DFT results

Task: estimate the rSCAN result for YNiRh4 (space group Cmmm) (remark: doubtful: the cell and its end members may not have kept one structure).
Answer: excess enthalpy over a mechanical mixture of P6/mmm YNi5 and P6/mmm YRh5 -6.807 meV/atom